Ca3Pd4As4 in Pmmm by r2SCAN => formation enthalpy -0.96 eV per atom
RbPaS3 in Pm-3m by r2SCAN+rVV10 => formation enthalpy -1.80 eV per atom
rhombohedral Li4 Mg1 Ni1 Sn2 in R3m, no. 160 by r2SCAN => formation enthalpy -0.36 eV per atom
tetragonal Li3 N4 P1 Zn2 in I-42m, no. 121 by r2SCAN => formation enthalpy -0.48 eV per atom
CsTlO2 in C2/c by HSE06+D3 => formation enthalpy -0.99 eV per atom
rhombohedral Ir1 Pt1 Rh2 in R3m, no. 160 by r2SCAN => formation enthalpy 0.01 eV per atom
tetragonal Fe3 N1 Ti1 in P4/nmm, no. 129 by r2SCAN => formation enthalpy -0.72 eV per atom
tetragonal Co1 Ga2 Ni1 in P4/mmm, no. 123 by r2SCAN => formation enthalpy -0.28 eV per atom
Sr2Mn5As4F2 in P-4m2 by r2SCAN => formation enthalpy -1.53 eV per atom
orthorhombic Ag2 S1 Se2 Te1 in Cmc2_1, no. 36 by HSEsol => formation enthalpy -0.09 eV per atom
tetragonal Cu2 O4 Pd1 Sr1 in P4_2/mmc, no. 131 by r2SCAN => formation enthalpy -1.30 eV per atom
orthorhombic F4 Li2 Ni1 in Imma, no. 74 by r2SCAN+U => formation enthalpy -2.80 eV per atom
monoclinic Al2 Br5 Te1 Tl1 in Pm, no. 6 by HSEsol => formation enthalpy -1.06 eV per atom
1T-NbS2 by r2SCAN => formation enthalpy -1.17 eV per atom [measured: NbS2 (phase not stated): formation enthalpy = -356 kJ/mol (298.15 K)]
Ba2LaRuO6 in C2/m by r2SCAN => formation enthalpy -2.65 eV per atom
triclinic Mn1 Nb1 O6 Pb2 in P1, no. 1 by r2SCAN+rVV10 => formation enthalpy -2.11 eV per atom